DFT results

crystal, symmetry, case, functional, remark, quadrupole coupling eQVzz/h of ⁶¹Ni [MHz]
C, Fd-3m, "Ni on C's site, charge 0, spin 1, about C3v symmetry, nucleus: Ni with 4 C at 1.76 to 1.77 Å, part of the defect and with the most spin", r²SCAN on HSE06 geometries, not checked against measurements, 76.7